Within r²SCAN+U, La2ZnCrO6 in P-1 is found to have an average on-site plus induced spin moment μs per Cr of 2 Bohr magnetons. tetragonal Pd₂Y₅Zn in I4/mcm, no. 140 was studied in r²SCAN, where its average on-site plus induced spin moment μs per Zn equals 0.08 Bohr magnetons. Within r²SCAN, MoFeAs in Pnma (remark: With all its spins parallel, the crystal lies 55 meV per spin above this order in r2SCAN, which is far less than in the model. So its spins don't follow the model, and none of these values can be relied on) is found to have an average on-site plus induced spin moment μs per Fe of 1.78 Bohr magnetons. Within r²SCAN+U, trigonal FeNpO₆Zn in P-31c, no. 163 is found to have an average on-site plus induced spin moment μs per Fe of 5 Bohr magnetons. Within r²SCAN, MoMn3N in Pm-3m is found to have an average on-site plus induced spin moment μs per Mn of 2.37 Bohr magnetons. cubic AlSc₃ in Pm-3m, no. 221 was studied in r²SCAN, where its average on-site plus induced spin moment μs per Sc equals 0.59 Bohr magnetons. Within r²SCAN, Gd2CuO4 in Cmce is found to have an average on-site plus induced spin moment μs per Gd of 6.99 Bohr magnetons and an average on-site plus induced spin moment μs per Cu of 0.62 Bohr magnetons. monoclinic Cd₂K₃O₆Pt in C2/m, no. 12 was studied in r²SCAN, where its average on-site plus induced spin moment μs per Pt equals 1 Bohr magnetons. Within r²SCAN+rVV10, triclinic C₁₄H₂₈Cu₂O₂₀ in P-1, no. 2 is found to have an average on-site plus induced spin moment μs per Cu of 1 Bohr magnetons. Within r²SCAN, MnTa2S6 in C2/m (remark: With all its spins parallel, the crystal lies 29 meV per spin above this order in r2SCAN+rVV10, which is far less than in the model. So its spins don't follow the model, and none of these values can be relied on) is found to have an average on-site plus induced spin moment μs per Mn of 3.23 Bohr magnetons. trigonal Ba₃CeFe₂O₈ in P-3m1, no. 164 was studied in r²SCAN+U, where its average on-site plus induced spin moment μs per Fe equals 5 Bohr magnetons. Within r²SCAN, CaCoH3 in Pm-3m is found to have an average on-site plus induced spin moment μs per Co of 1.63 Bohr magnetons.